First-principles data

LiHf2N3 (C2/m) | PET-OMat-S (machine-learned potential) | volume 11.6 Å³ per atom
Pd₃Au₂Al (#65) | HSE06 | calculated band gap 0.00 eV